compound	space group	theory	result
Ba₂GaSiP	P2₁/m, monoclinic	r2SCAN+rVV10	gap slope with pressure -19.9 meV/GPa; calculated gap slope with log volume 0.65 eV; calculated least direct gap slope with log volume 1.81 eV; hydrostatic bulk modulus 32.5 GPa
ScBC	P63/mmc	r²SCAN	elastic constant (C11) 621 GPa; elastic constant (C12) 36.4 GPa; elastic constant (C13) 116 GPa; elastic constant (C33) 347 GPa; elastic constant (C44) 218 GPa
Y₂AgCuO₄	P6̄m2, hexagonal	r²SCAN	volume 15.9 Å³/atom
Sc₄C₅	Pbam, orthorhombic	r²SCAN	plasma frequency 3.54 eV; rms Fermi velocity 4.48 ×10⁵ m/s; resistivity times mean free path 19.1 ×10⁻¹⁶ Ω m²; lowest plasma frequency 2.92 eV; highest plasma frequency 4.14 eV; resistivity times mean free path along best axis 13.9 ×10⁻¹⁶ Ω m²
YPd₃As₂	P3̄m1, trigonal	r²SCAN	plasma frequency 5.11 eV; rms Fermi velocity 5.95 ×10⁵ m/s; resistivity times mean free path 11.8 ×10⁻¹⁶ Ω m²; lowest plasma frequency 4.60 eV; highest plasma frequency 5.35 eV; resistivity times mean free path along best axis 10.5 ×10⁻¹⁶ Ω m²
Pd₅Pt₃	I4̄m2, tetragonal	r²SCAN	plasma frequency 6.07 eV; rms Fermi velocity 3.75 ×10⁵ m/s; resistivity times mean free path 6.40 ×10⁻¹⁶ Ω m²; lowest plasma frequency 5.95 eV; highest plasma frequency 6.13 eV; resistivity times mean free path along best axis 6.10 ×10⁻¹⁶ Ω m²
Tl₂ReBr₄Cl₂	C2/m, monoclinic	r2SCAN+rVV10	electron mass (along b) 0.93 m_e; electron mass (at 7° from c) 1.2 m_e; electron mass (at 7° from the normal to the bc plane) 3.7 m_e
Ca2Au2In3Ga	Cm	r²SCAN	mean Bader charge (Ca) 1.39 e; mean Bader charge (Au) -1.35 e; mean Bader charge (In) -0.01 e; mean Bader charge (Ga) -0.04 e